Simulation summary

Crystal & Space group & Functional & Remark & Heat of formation [eV per atom] \\
\hline
NbAu2 & Cmcm, orthorhombic & DFT (LDA) & doubtful: it includes the strain energy of another functional's geometry & -0.13 \\